DFT results

formula & system & theory & remark & result \\
\hline
dissociation of Mo(NH$_3$)(CO)$_6$* into Mo(NH$_3$)(CO)$_5$* and CO* on Mo/N-terminated β-Mo$_2$N(001) & - & optB88-vdW//rev-vdW-DF2 & this method puts whole depositions too far uphill & reaction energy E$_{rxn}$, non-interacting separate adsorbates -2.57 eV \\
interstitial B in amorphous Ta$_{40}$W$_{35}$Si$_{25}$ & atom relaxed after insertion at the largest voids, unweighted mean over sites & r²SCAN & a learned potential made the glass & atoms-in-molecules (AIM) charge on B in its relaxed site -1.48 e; atomic volume of B at its relaxed site from Bader analysis 11.2 Å3; m_B at the local minimum 0 μB; nearest-neighbor distance of B in the relaxed structure 2.13 Å \\